clean W(110), reaction [C2H5O]* + HfCp2Me2 → Me* + [C2H5O]Hf(C5H5)2Me (HfCp2Me2 = bis(cyclopentadienyl)dimethylhafnium) at a full inhibitor layer of ethanol (bound by EtOH → C2H5O* + ½ H2; 6.7 per nm²), supercell area of 1.48 nm² by rev-vdW-DF2//r2SCAN+rVV10 (remark: not checked against measurements; the separated products may be too high) -> reaction energy (from the separated reactants to the separated products) 0.45 eV